Simulation summary

MgAl2O4 (space group Cmcm), Ta substituting for Mg, 1 in 10
functional: PBEsol
net spin magnetization integrated over the cell: 1 μB
maximum local spin moment: 0.500 μB

Sc3AlN4 (space group #10)
functional: HISS
calculated width of the largest electronic gap close to EF: 1.861 eV
calculated HOMO-LUMO energy gap ΔEHL: 1.861 eV

RhCoZnAl (110) surface (space group #216), film thickness 8.2 Å
functional: HSE12s
remark: doubtful
electron work function: 4.7 eV

In2AlP3 (110) surface (space group #36), film thickness 8.0 Å
functional: PBEsol
γ_surf: 0.7 J m⁻²

Al5Ga3P4As4 (space group #8)
functional: MS-B86bl
remark: doubtful: it includes the strain energy of another functional's geometry
formation energy referenced to the P21/m phases of Ga2PAs and Al2PAs: -9.272 meV per atom

Y2Ir3Zn (space group R-3m), neutral Ir-on-Zn antisite, 24-atom cell, from the pure elements
functional: MACE-MPA-0 (machine-learned potential)
formation energy: -0.8 eV

YGe (space group #62), aluminum atom occupying a germanium lattice site, 1 in every 16 substituted
functional: PBEsol
N(E) within ~0.4 eV of EF: 0.514 states/eV per atom

Nb2Mo2S3Se5 (space group #8)
functional: r2SCAN+rVV10
N(E) within ~0.4 eV of EF: 0.324 states/eV per atom